Calculated properties

beta-Si3N4, point defect Au(Si), charge -2, spin 1/2, about C1 symmetry, nucleus: N with 2 Si at 1.66 to 1.67 Å and 1 Au at 2.09 Å, 2.09 Å from the atom with the most spin by r2SCAN on HSE06 geometries → ¹⁴N NQCC -2.97 MHz, Voronoi atomic spin population ρ 0.258 electrons